{"compound": "C on Si's site near the interface of nitrided SiO2 on the polar faces of 4H-SiC", "system": "1.1 Å into the 4H-SiC from interface 2, the C face, (000-1), of 4H-SiC against nitrided SiO2, at a site bonded to 2 C + 2 N", "method": "TASK", "remark": "one site in one model; the same calculation in HSE06 missed its lab check", "effective correlation energy U_eff at charge state -2 [eV]": 1.42}
{"compound": "near-interface H interstitial at coherently strained In₀.₅Ga₀.₅As on InP(001)", "system": "distance 1.1 Å into InP from interface 1, bonding: 1 P at q = +1, 2 In at q = -1", "method": "DFT-HSE06", "remark": "one site in one model; its depth differs with its charge; this method missed its lab check", "effective correlation energy U_eff at charge state 0 [eV]": -0.59}
{"compound": "Zn_Al defect near the interface between amorphous Al₂O₃ and the amorphous InGaZnO₄ beneath it", "system": "within a-InGaZnO₄, 0.0 Å beyond interface 1, first shell of 5 O", "method": "TASK", "remark": "one site in one model; involves a charge at which the stack's own anions bond to each other; the same calculation in HSE06 missed its lab check", "effective correlation energy U_eff at charge state 0 [eV]": -0.03}
{"compound": "a Ga vacancy near the interface of Al2O3 on Ga-terminated GaAs(001)", "system": "0.8 Å into the GaAs from interface 1, the upper cation-terminated (001) face of GaAs against Al2O3, at a site bonded to 2 As + 2 O", "method": "TASK", "remark": "one site in one model; the same calculation in HSE06 missed its lab check", "effective correlation energy U_eff at charge state -1 [eV]": 1.34, "effective correlation energy U_eff at charge state -2 [eV]": 0.08}
{"compound": "an In vacancy near the interface of Al2O3 on In-terminated InP(001)", "system": "0.2 Å into the InP from interface 1, the upper cation-terminated (001) face of InP against Al2O3, at a site bonded to 3 O + 2 P", "method": "HISS", "remark": "one site in one model; the defect moves or rebonds away from this site; includes a wider rearrangement of the stack; the same calculation in HSE06 missed its lab check", "effective correlation energy U_eff at charge state +2 [eV]": -1.75, "effective correlation energy U_eff at charge state +1 [eV]": 3.25}
{"compound": "Si vacancy near the interface of Hf₀.₅Zr₀.₅O₂/SiO₂ on Si (001)", "system": "on the Si side, 7.2 Å from interface 1 (SiO₂ on the top (001) face of Si), site with 4 Si nearest neighbors", "method": "DFT-r2SCAN", "remark": "one site in one model; a nearby site is lower; a lower state of another sort isn't counted; the same calculation in HSE06 missed its lab check", "effective correlation energy U_eff at charge state +1 [eV]": 0.39}
{"compound": "V_Al near the Al₀.₂₅Ga₀.₇₅N/GaN(0001) interface, with the Al₀.₂₅Ga₀.₇₅N pseudomorphic", "system": "6.1-Å depth in Al₀.₂₅Ga₀.₇₅N relative to interface 2, where Al₀.₂₅Ga₀.₇₅N meets the (0001̄) N-face of GaN, 4 bonds to N", "method": "DFT-r2SCAN", "remark": "one site in one model; the same calculation in HSE06 missed its lab check", "effective correlation energy U_eff at charge state -1 [eV]": 0.40, "effective correlation energy U_eff at charge state -2 [eV]": 0.30}
{"compound": "Mg on Ga's site near the interface of amorphous HfO2 on amorphous InGa3Zn2O8", "system": "0.5 Å into the amorphous InGa3Zn2O8 from interface 2, at a site bonded to 4 O", "method": "DFT-r2SCAN", "remark": "one site in one model; involves a charge at which the stack's own anions bond to each other; the same calculation in HSE06 missed its lab check", "effective correlation energy U_eff at charge state 0 [eV]": -0.42}
{"compound": "aluminum vacancy near the interface of (0001)-oriented Al₀.₂₅Ga₀.₇₅N with Al₂O₃", "system": "0.8 Å into Al₀.₂₅Ga₀.₇₅N from interface 1, Ga-polarity (0001) face of Al₀.₂₅Ga₀.₇₅N touching Al₂O₃, 3 bonds to N and 1 to O", "method": "HISS", "remark": "one site in one model; the same calculation in HSE06 missed its lab check", "effective correlation energy U_eff at charge state -2 [eV]": 0.52}
{"compound": "interstitial-type O defect near the boundary of non-crystalline HfO₂ on non-crystalline SiO₂", "system": "in amorphous HfO₂, 2.1 Å from interface 2, coordinated by 1 Hf and 1 Si in charge state 0 and by 2 Hf and 1 Si in charge state -2", "method": "DFT-r2SCAN", "remark": "one site in one model; the defect moves or rebonds away from this site; its depth differs with its charge; the same calculation in HSE06 missed its lab check", "effective correlation energy U_eff at charge state -1 [eV]": -0.24}
{"compound": "arsenic vacancy near the interface of (110)-oriented In₀.₅Ga₀.₅As with Al₂O₃", "system": "0.6 Å into the In0.5Ga0.5As from interface 1, the upper (110) face of In0.5Ga0.5As against Al2O3, at a site bonded to 1 Al + 2 Ga + 1 In", "method": "DFT-HSE06", "remark": "one site in one model; this method missed its lab check", "effective correlation energy U_eff at charge state +2 [eV]": -0.38, "effective correlation energy U_eff at charge state +1 [eV]": 0.98}
{"compound": "interstitial In near the interface of amorphous SiO₂ on amorphous InGaZnO₄ (model 2)", "system": "on the a-SiO₂ side, 0.6 Å from interface 1, bonds to O: 6 at charge +3, 6 at charge +1", "method": "DFT-HSE06", "remark": "one site in one model; includes a wider rearrangement of the stack; not converged with the cell's size; this method missed its lab check", "effective correlation energy U_eff at charge state +2 [eV]": -1.31}
{"compound": "Zn_Al defect near the interface between amorphous Al₂O₃ and the amorphous In₃GaZn₂O₈ beneath it", "system": "within a-Al₂O₃, 1.2 Å beyond interface 2, first shell of 4 O", "method": "TASK", "remark": "one site in one model; involves a charge at which the stack's own anions bond to each other; the same calculation in HSE06 missed its lab check", "effective correlation energy U_eff at charge state 0 [eV]": 0.22}
{"compound": "V_As near the Al₀.₂₅Ga₀.₇₅As/GaAs(001) interface, with the Al₀.₂₅Ga₀.₇₅As pseudomorphic", "system": "9.2 Å deep in GaAs, measured from interface 1, 4-fold coordinated by Ga", "method": "DFT-r2SCAN", "remark": "one site in one model; the same calculation in HSE06 missed its lab check", "effective correlation energy U_eff at charge state +2 [eV]": -0.24, "effective correlation energy U_eff at charge state +1 [eV]": 0.88, "effective correlation energy U_eff at charge state 0 [eV]": -0.07}
{"compound": "a Ga vacancy near the interface of HfO2 on GaN(0001)", "system": "4.2 Å into the GaN from interface 2, the N face, (000-1), of GaN against HfO2, at a site bonded to 4 N", "method": "DFT-HSE06", "remark": "one site in one model; the defect moves or rebonds away from this site; this method missed its lab check", "effective correlation energy U_eff at charge state +1 [eV]": -0.49, "effective correlation energy U_eff at charge state 0 [eV]": 0.32}
{"compound": "O interstitial in 3:1:2 (In:Ga:Zn) amorphous In-Ga-Zn oxide", "system": "site whose q = 0 relaxed structure is a peroxide, cation distances 1.93 Å (Zn) and 2.44 Å (In) for one O, 2.27, 2.31 and 2.32 Å (all In) for the other", "method": "HISS", "remark": "a learned potential made the glass; not checked against measurements, and a related check on crystals missed; a single hole may be bound too weakly; one site in one model; includes a lasting rearrangement of the glass; a lower form of another sort isn't counted", "effective two-electron correlation energy (U_eff) [eV]": -0.81}
{"compound": "Ge vacancy near the GeO₂/Ge(001) interface", "system": "5.1 Å into the Ge from interface 1, at a site bonded to 4 Ge", "method": "DFT-HSE06", "remark": "one site in one model; a nearby site is lower; a lower state of another sort isn't counted; not converged with the cell's size; this method missed its lab check", "effective correlation energy U_eff at charge state -3 [eV]": 0.21}
{"compound": "an N vacancy near the interface of Si3N4 on GaN(1-100)", "system": "0.5 Å into the GaN from interface 2, at a site bonded to 3 Ga + 1 Si", "method": "TASK", "remark": "one site in one model; includes a wider rearrangement of the stack; not converged with the cell's size; the same calculation in HSE06 missed its lab check", "effective correlation energy U_eff at charge state +1 [eV]": 1.89}
{"compound": "nitrogen vacancy near the interface of (0001)-oriented GaN with Al₂SiO₅", "system": "GaN side of interface 2, the N-face (0001̄) of GaN facing Al₂SiO₅, 6.1 Å in, 4 Ga neighbours", "method": "DFT-r2SCAN", "remark": "one site in one model; the same calculation in HSE06 missed its lab check", "effective correlation energy U_eff at charge state +1 [eV]": 2.46, "effective correlation energy U_eff at charge state 0 [eV]": -0.06}
{"compound": "a-HfO₂/a-Al₂O₃ interface with a nearby oxygen vacancy", "system": "within a-HfO₂, 5.5 Å beyond interface 1, first shell of 3 Hf", "method": "DFT-r2SCAN", "remark": "one site in one model; not converged with the cell's size; a lower structure may be missing; the same calculation in HSE06 missed its lab check", "effective correlation energy U_eff at charge state +1 [eV]": -0.44}
{"compound": "an O vacancy near the interface of amorphous Al2O3 on monolayer WSe2", "system": "5.8 Å into the amorphous Al2O3 from interface 1, at a site bonded to 4 Al", "method": "TASK", "remark": "one site in one model; an unsure charge correction; a lower structure may be missing; the same calculation in HSE06 missed its lab check", "effective correlation energy U_eff at charge state +1 [eV]": -1.58}
{"compound": "an As vacancy near the interface of pseudomorphic In0.5Al0.5As on In0.5Ga0.5As(001)", "system": "8.1 Å into the In0.5Al0.5As from interface 2, at a site bonded to 2 Al + 2 In", "method": "HISS", "remark": "one site in one model; includes a wider rearrangement of the stack; the same calculation in HSE06 missed its lab check", "effective correlation energy U_eff at charge state -1 [eV]": 0.49}
{"compound": "Si vacancy near the interface of nitrided SiO2 on Si(110)", "system": "2.7 Å into the Si from interface 1, at a site bonded to 4 Si", "method": "HISS", "remark": "one site in one model; a nearby site is lower; a lower state of another sort isn't counted; the defect moves or rebonds away from this site; includes a wider rearrangement of the stack; its rebonding leaves an atom further out short of a bond; the same calculation in HSE06 missed its lab check", "effective correlation energy U_eff at charge state -1 [eV]": -0.21}